First-principles data

[ωB97M-V//ωB97X-D3(BJ)] reaction Rh(NO)(g) + e⁻ → Rh⁻(g) + NO(g) (remark: not checked against measurements; unsure, as CCSD(T) disagrees; an atom's spin-orbit lowering may be too small): thermochemical threshold energy at 0 K = 1.25 eV
[r2SCAN+rVV10//rev-vdW-DF2] cyclo[CH(SiH)CHCHCHCH] ring on Si-terminated MoSi₂(112) (tetragonal phase) (remark: the same calculation in rev-vdW-DF2 missed its lab check; the surface itself rearranges): formation energy (against SiH4(g), CH4(g) and H2(g)) = 5.16 eV
[PBEsol] polar orthorhombic (Pca21) HfO₂ with Lu on 6.25% of the cation sites and Nb on 6.25% of the cation sites, no applied stress, one quasirandom Hf₂₈Lu₂Nb₂O₆₄ supercell, single-domain homogeneous reversal, Pbcm-mediated, O crossing from one side of the cation planes to the other (remark: the same calculation in r2SCAN+rVV10 missed its lab check; real films switch at far lower fields): intrinsic coercive field from the path's steepest slope (forward) = 17.9 MV/cm, intrinsic coercive field from the path's steepest slope (backward) = 17.9 MV/cm
[ωB97M-V/SMD//B3LYP-D4] aqueous cleavage of the Si-O bond of Si(OSi(OH)3)2(OH)-OSi(OH)3 (a cluster model of SiO2) by HF, extra explicit waters: 3, etchant: 1 M, mechanism: associative (remark: this method missed its lab check; in ωB97M-V/SMD it lies below a neighboring minimum, so is no barrier from that side): Gibbs energy of the second transition state relative to the separated reactants (Si-O breaks and H transfer, 25 °C) = 48.4 kJ/mol
[r2SCAN-D4/SMD//B3LYP-D4 with no outer waters] aqueous conversion of [As(HO2)3(OH)3]⁻ (octahedral, singlet, ligand bound by 3 O, protonated at O ×3) to [AsO(HO2)3(OH)]⁻ (trigonal bipyramidal, singlet, ligand bound by 3 O, protonated at O ×3), balanced by liquid water; ligand, in any protonation state: peroxide (remark: not checked against measurements): standard Gibbs energy change at 25 °C = 9.5 kJ/mol
[PBEsol] fluorinated hexagonal La2O3(0001), with 15.0 F per nm², band of the skeletal bend at La bonded to five F and three O (mixed with the antisymmetric La-F stretch of F bonded to three La; skeletal bend at La bonded to six F and two O; the lower in wavenumber of 2 such; one mode per cell), 1.2 nm² cell (remark: such values missed their lab check in r2SCAN+rVV10; one of several forms of this termination): harmonic wavenumber = 433 cm-1
[rev-vdW-DF2] OH-covered monoclinic HfO₂(1̄11) (2.3 terminal OH nm⁻², 2.3 bridging OH nm⁻²), band of the skeletal bend at CH bonded to two C (mixed with the skeletal bend at C bonded to two C and N; the 3rd highest in wavenumber of 3 such; one mode per cell) at the reacting site after the step OH* + aniline → NHPh* + H2O, 1.3 nm² supercell (remark: such values missed their lab check in r2SCAN+rVV10; the product may have lower forms): harmonic wavenumber = 409 cm-1
[PBEsol] aluminum (Fm3̄m, cubic), tensile loading in the [111] direction, uniaxial stress state (remark: not checked against measurements; in r2SCAN an instability sets in before the peak): engineering tensile strain at the peak stress = 30 %
[ωB97M-V//ωB97X-D3(BJ)] vapor-phase ligand metathesis of WF₆ with TiCl₄ giving WClF₅ and TiCl₃F (remark: not checked against measurements): transition-state enthalpy at 298 K (relative to the separated reactants, singlet path, step 1 of 2) = 53.1 kJ/mol
[HSE06] substitutional W on an Ga site near the amorphous SiO₂/amorphous InGaZnO₄ interface, 2.7 Å into the a-InGaZnO₄ from interface 1 (remark: one site in one model; shallow levels aren't counted; includes a wider rearrangement of the stack): stable charge across the gap of amorphous InGaZnO4 = 3 e
[r2SCAN+rVV10] clean amorphous InGaZnO₄, C atom (bonded to 3 C and Ru; one of 2 alike) of intact adsorbed Ru(EtCp)2, adsorbed at a surface density of 0.86 × 10¹⁴ per cm² (remark: one small patch, and a learned potential made the glass; a bond of the surface opens): shortest bond length C-C = 1.42 Å, longest bond length C-C = 1.50 Å, bond length C-Ru = 2.20 Å, height above the adsorbate-free surface's top heavy atom = 2.5 Å
[r2SCAN] amorphous mixed oxide of indium, gallium and zinc in the atomic proportions 10:1:1, O atom (bonded to 3 In at 2.04 to 2.15 Å), undefected host, quenched structure no. 1 (remark: such values missed their lab check; a learned potential made the glass): quadrupole coupling C_Q of ¹⁷O = 4.48 MHz, field-gradient asymmetry η = 0.35
[r2SCAN-D4//ωB97X-D3(BJ)] the gas-phase dissociation RhOBr2 → RhOBr + Br (remark: not checked against measurements): bond dissociation energy at 0 K = 2.79 eV
[RPBE on rescaled r2SCAN geometries] tantalum mononitride (P6̄m2, hexagonal), isolated 1.78 nm thick (101̄0) slab, 14-atomic-layer slab, asymmetrically terminated, topmost layer Ta (remark: this method missed its lab check on elements' work functions): work function (mean of the top and bottom faces) = 5.21 eV
[r2SCAN molecular dynamics] silicon dioxide, O primary knock-on atom (PKA), α-quartz type, 2-fold Si coordination, 180 atoms per supercell, 0 K, a single 14.3 eV knock-on event about 3° off [0001], at 68° to the vector to a bonded atom, aimed 1.2 Å wide of the O atom 3.0 Å downrange: distance of the struck atom from its site (at 2.59 fs) = 0.34 Å, distance of the struck atom from its site (at 4.4 fs) = 0.56 Å, distance of the struck atom from its site (at 6.31 fs) = 0.78 Å, distance of the struck atom from its site (at 8.34 fs) = 1.00 Å, distance of the struck atom from its site (at 12.95 fs) = 1.43 Å, distance of the struck atom from its site (at 18.99 fs) = 1.86 Å
[LAK on r2SCAN geometries] amorphous In-Zn oxide (In:Zn = 1:1), O atom (bonded to 2 In and 1 Zn; to 2 In and 2 Zn without the defect; 2.68 Å from the defect) at an O vacancy (charge 0; the missing O was bonded to 1 In and 3 Zn; nearest metals In at 1.7 Å, Zn at 1.7 Å, Zn at 1.7 Å, Zn at 2.6 Å and Zn at 3.3 Å) (remark: such values missed their lab check; a learned potential made the glass): quadrupole coupling C_Q of ¹⁷O = 3.61 MHz
[r2SCAN-D4//ωB97X-D3(BJ)] gaseous GaMe2(GeH3), name: (germyl)dimethylgallium (remark: not checked against measurements): vertical ionization energy = 8.80 eV, adiabatic ionization energy = 7.99 eV, adiabatic electron affinity = 0.57 eV, anion vertical detachment energy = 1.33 eV
[ωB97M(2)//PBE0-D3(BJ)] the gas-phase reaction Hf(NMe2)4(NHMe2) → Hf(NMe2)4 + HNMe2 (remark: not checked against measurements): bond dissociation enthalpy at 298 K = 62.4 kJ/mol
[r2SCAN] Mo_i in amorphous Ta₂N, largest-void insertion with ionic relaxation, mean of the per-site values (remark: a learned potential made the glass): Bader charge of Mo (at the easiest hop's saddle) = 0.12 e, Bader volume of Mo (at the easiest hop's saddle) = 17.1 Å³, magnetic moment of Mo (at the easiest hop's saddle) = 0.0 μB, distance from Mo to its nearest atom (at the easiest hop's saddle) = 2.09 Å
[a mean-field microkinetic model on RPBE//rev-vdW-DF2 (worse than guessing on published processes)] thermal ALD of Rh on Rh(111) from RhCl3, then H2O, doses: 10 Pa for 2 s then 100 Pa for 10 s, with 5 s purges (remark: this model missed its lab check; no growth of Rh; that may be false, as this functional puts deposition too far uphill): net Rh growth per cycle (100 °C) = 0.0095 atoms/nm²
[r2SCAN] H interstitial in amorphous In-Ga-Zn-O (In:Ga:Zn = 2:1:3), q = -1, O–H group with O–Ga = 1.88, 1.96 Å and H···O = 1.62 Å to the next O (remark: a learned potential made the glass; this method's wavenumbers just missed their lab check): harmonic O-H stretch wavenumber = 3208 cm-1, O-H bond length = 0.987 Å, Bader charge of H = 0.62 e
[r2SCAN ΔSCF on r2SCAN+rVV10 geometries] gaseous dichlorodimethylsilane (SiMe2Cl2), Cl atom (bonded to Si; one of 2 alike), molecule in vacuo: core-level Cl 2p3/2 binding energy (from the vacuum level, calibrated to one measured line) = 205.82 eV, core-level Cl 2p3/2 binding-energy shift (relative to Cl bonded to H in gaseous HCl) = -1.57 eV, initial-state part of the Cl 2p3/2 shift (relative to Cl bonded to H in gaseous HCl) = -0.47 eV, final-state (screening) part of the Cl 2p3/2 shift (relative to Cl bonded to H in gaseous HCl) = -1.10 eV
[r2SCAN] GaN (P63mc) with Sn on 1.39% of the Ga sites (6.1×10²⁰ cm⁻³), periodic array of neutral dopants, at the undoped r2SCAN lattice, no spin-orbit coupling (remark: not checked against measurements): computed band gap of the undoped host = 2.326 eV
[ωB97X-D3(BJ)] gaseous SiCl3(OiPr)⁻, doublet, anion of: trichloro(isopropoxy)silane: Hirshfeld charge on the Si atom = 0.22 e, least positive Hirshfeld charge on one Cl atom = -0.34 e, most positive Hirshfeld charge on one Cl atom = -0.24 e, Hirshfeld charge on the isopropoxo ligand = -0.29 e, Hirshfeld spin population on the Si atom = 0.53, lowest Hirshfeld spin population on one Cl atom = 0.06
[ωB97M(2)//PBE0-D3(BJ)] gas-phase reaction Cu(nacnac)(NCMe) → Cu(nacnac) + MeCN, NCMe: acetonitrile, nacnac: N,N'-dimethyl-2,4-pentanediiminato (remark: this method missed its lab check): bond dissociation enthalpy at 298 K = 91.4 kJ/mol
[B2GP-PLYP-D3(BJ)//ωB97X-D3(BJ)] CBr₂ + F channel of gas-phase CFBr₂ dissociation (remark: not checked against measurements): bond dissociation energy at 0 K = 4.23 eV
[r2SCAN] diamond cubic silicon, B at an interstitial site (Bᵢ), charge -1, C1 but nearly Cs symmetry, local vibrational mode: the 3rd highest of 3 (remark: less sure, as it changed much in a smaller cell): share of the mode's kinetic energy (on a nearby Si, the highest in share of 3 such) = 0.33, share of the mode's kinetic energy (on a Si 1.94 Å from the defect's B) = 0.16, share of the mode's kinetic energy (on the defect's B) = 0.13, share of the mode's kinetic energy (on a nearby Si, the 2nd highest in share of 3 such) = 0.09, share of the mode's kinetic energy (on a nearby Si, the 3rd highest in share of 3 such) = 0.09, share of the mode's kinetic energy (on a Si 2.00 Å from the defect's B) = 0.05
[ωB97M-V//ωB97X-D3(BJ)] the gas-phase dissociation 2-C4F8 → CF3CFCFCF2 + F, parent molecule: (E)-octafluoro-2-butene (remark: not checked against measurements): bond dissociation energy at 0 K = 4.85 eV
[a collision-limit estimate on ωB97M(2)//PBE0-D3(BJ)] gas-phase reaction PCl → P + Cl (remark: not checked against measurements): log10 of an upper bound on the high-pressure rate constant in s⁻¹ (200 °C) = -20.2, log10 of an upper bound on the high-pressure rate constant in s⁻¹ (300 °C) = -14.1, log10 of an upper bound on the high-pressure rate constant in s⁻¹ (400 °C) = -9.8
[LAK on r2SCAN geometries] amorphous In-Ga-Zn oxide (In:Ga:Zn = 5:1:3), O atom (bonded to 3 In and 1 Zn; 3.07 Å from the defect) at interstitial H (charge -1; as a hydroxyl; nearest metals In at 2.5 Å, In at 2.6 Å, In at 2.6 Å, In at 2.7 Å and Zn at 3.4 Å) (remark: such values missed their lab check; a learned potential made the glass; it may ionize in a larger cell; metals trap two of the electrons, and in HSE06 such forms are almost never as stable as charge +1; includes a lasting rearrangement of the glass): quadrupole coupling C_Q of ¹⁷O = 1.77 MHz
[ωB97M-V/C-PCM//B3LYP-D4] the aqueous cleavage of the Si-O bond of SiF3-OSi(OSiH3)3 (a cluster model of SiO2) by HF, 3 further explicit waters, etchant at 1 mol/L, associative path (remark: this method missed its lab check; the change with temperature is unreliable): log10 of the Eyring rate per bond in s⁻¹ (80 °C, 1 mol/L of etchant) = 5.4
[ωB97X-D3(BJ)] insertion reaction MoF₆ + SiCl₂ → Mo(SiCl₂F)F₅ in the gas phase (remark: a species has a lower, rearranged form): reaction entropy at 298 K and 1 bar = -149.7 J/(mol K), zero-point contribution to the reaction enthalpy = 6.9 kJ/mol